Calculated properties

rhombohedral NiMn (R-3m, #166) was studied in DFT (PBEsol) (remark: doubtful), where its density ρ equals 9.166 g/cc, its mean nearest-neighbor separation equals 2.423 Å, its a-axis length equals 2.423 Å, its c-axis length equals 12.15 Å and its ⟨d⟩ from the Mn site to its 12 NNs equals 2.442 Å.
tetragonal ordered Hg0.5Zn0.5S0.5Te0.5 (P-4m2, #115) was studied in DFT (r2SCAN), where its theoretical lowest direct band-gap energy E_dir equals 0.293 eV.
trigonal Pd5CuSn6 (P-3m1, #164) was studied in PET-OMat-S (machine-learned potential), where its lowest optical phonon frequency at Γ (imaginary shown as negative) equals 43.99 1/cm.
monoclinic Ti2PtNiSi4 (Pm, #6) was studied in PET-OMat-S (machine-learned potential), where its E_f equals -0.51 eV per atom.
Within PET-OMAD-S (machine-learned potential), zinc-blende SiGe (F-43m) is found to have an energy relative to the ordered I212121 structure of 1.730 meV atom⁻¹.
A freestanding sheet of TiWS2Se2 was studied in PBE+rVV10L, where its mean density of states in a window of roughly ±0.2 eV centred on EF equals 0.453 states/eV per atom.
WMoTeSe3 (P1) was studied in rVV10 (remark: doubtful: it relaxed to a cell whose proportions differ from the given one's by over 8%), where its hole effective mass (harmonic mean over directions) equals 1.084 mₑ.
tetragonal IrPd2NiGe2 (P-4m2, #115) was studied in DFT (r2SCAN) (remark: doubtful: it includes the strain energy of another functional's geometry), where its E_f equals -0.40 eV per atom.